When the vacancy–Sc complex (V<sub>O</sub>–Sc<sub>Zr</sub>) in monoclinic O<sub>2</sub>Zr (charge +2, spin 1/2, on the O site with 3 Zr at a mean 2.09 Å, about C1 symmetry, nucleus: Zr with 7 O at 2.04 to 2.28 Å, 4.66 Å from the atom with the most spin) is calculated with PBEsol on HSE06 geometries (remark: the isotropic part lacks core polarization), the ⁹¹Zr anisotropic hyperfine coupling constant b (A∥ = a + 2b) is -1.49 MHz.
When C on O's site next to Y on Zr's site in HfZrO4 in Pc (polar orthorhombic phase, Hf and Zr in alternate (001) planes, charge +2, spin 1/2, on the O site with 2 Hf and 2 Zr at a mean 2.19 Å, about C1 symmetry, nucleus: Zr with 6 O at 2.06 to 2.19 Å and 1 C at 2.34 Å, 2.34 Å from the atom with the most spin) is calculated with r²SCAN on HSE06 geometries (remark: the isotropic part lacks core polarization; in a test radical the isotropic part was over 25% off the all-electron value), the ⁹¹Zr anisotropic hyperfine coupling constant b (A∥ = a + 2b) is -4.85 MHz.